Crystal; Symmetry; Case; Method; Formation energy E_f [eV]
Zn4P6N12Se; I-43m; neutral Se-on-P antisite, 46-atom cell, from the pure elements; PBEsol; 7.27